Computed values

According to HSE, a neutral F interstitial in scandium indium chromium fluoride ScInCrF6 (#5) (27 atoms/cell) has a largest shift of a host atom of 2.194 Å.
At the PET-MAD-S 1.6 (machine-learned potential) level, a Sb atom occupying a S lattice site (site 1 of 3) in ordered GeS0.5Se0.5 (#156) (site fraction 1/12) (remark: doubtful: it relaxed to a cell whose proportions differ from the given one's by over 8%) shows a substitution energy of 1.11 eV.